## NbIr<sub>2</sub>Co intermetallic in P4/mmm
LDA results
remark: doubtful: it includes the strain energy of another functional's geometry
E<sub>f</sub>: -0.50 eV per atom